substitutional carbon (C_O) with additional fluorine near the a-SiO2/a-InGaZnO4 heterointerface, 1.7 Å from interface 1 on the amorphous InGaZnO4 side
functional: r2SCAN
remark: one site in one model; the passivant doesn't stay bonded at the defect; includes a wider rearrangement of the stack; not checked against measurements
F binding energy at fixed charge state q = 0 (free-atom reference, positive = bound): 4.13 eV
F binding energy at fixed charge state q = -1 (free-atom reference, positive = bound): 4.10 eV

O vacancy with added F near the interface of SiO2 on the polar faces of 4H-SiC (model 3), 0.8 Å into a-SiO2 from interface 1, SiO2/4H-SiC(0001) (Si face)
functional: r2SCAN
remark: one site in one model; the carrier is trapped on other atoms nearby; the passivant doesn't stay bonded at the defect; not checked against measurements
F binding energy at fixed charge state q = -1 (free-atom reference, positive = bound): 5.73 eV

•N≡Si2Ga dangling bond with an added F, near the interface of Si3N4 on polar-face GaN, GaN(0001)/a-Si3N4, Ga face, interface 1, distance 1.1 Å into a-Si3N4
functional: HSE06
remark: one site in one model; the site was built around H, so may be tight; a lower structure may be missing; a nearby site is lower; a lower state of another sort isn't counted; the defect moves or rebonds away from this site; not checked against measurements
F binding energy at fixed charge state q = 0 (free-atom reference, positive = bound): 1.19 eV

an N dangling bond (backed by two Si and one Ga) with added F near the interface of Si3N4 on the polar faces of Al0.25Ga0.75N, 1.4 Å into the amorphous Si3N4 from interface 1, the metal face, (0001), of Al0.25Ga0.75N against Si3N4
functional: HISS
remark: one site in one model; the site was built around H, so may be tight; a lower structure may be missing; the passivant doesn't stay bonded at the defect; the defect moves or rebonds away from this site; not checked against measurements
F binding energy at fixed charge state q = -1 (free-atom reference, positive = bound): 1.96 eV
fluorine binding energy referenced to the isolated atom (Fermi energy at the center of the Al0.25Ga0.75N bandgap, positive if favorable): 1.96 eV
binding energy relative to an isolated F atom with the Fermi level at the conduction band minimum of Al0.25Ga0.75N (positive = bound): 3.24 eV